An O atom (bonded to C) of intact adsorbed CO on aminated m-HfO2(001) with 3.8 bridging NH2/nm² and 3.8 bridging OH/nm² (coverage 0.95 per nm²) was studied in HSE06 ΔSCF on r2SCAN+rVV10 geometries (remark: not checked against measurements; the surface is metastable, as it has a lower form; less sure, as electrons probably drifted into a level that the hole pulls down), where its EB(O 1s) − EB(O 1s, O bonded to C in CO gas) equals -2.52 eV.

Within r2SCAN+rVV10, the SiH2Cl2 adsorption complex on clean Au(111) (coverage 0.86 per nm², intact) (remark: this method missed its lab check; the real surface's reconstruction is left out) is found to have an adsorption energy, negative when adsorption is favourable of -0.52 eV.